Calculated properties

PW91 predicts that ordered CrMo0.5W0.5N2 (space group Fmm2) (remark: doubtful: it includes the strain energy of another functional's geometry) has a ΔH_mix relative to CrWN2 (Pmm2) and CrMoN2 (Pmm2) of -2.660 meV per atom.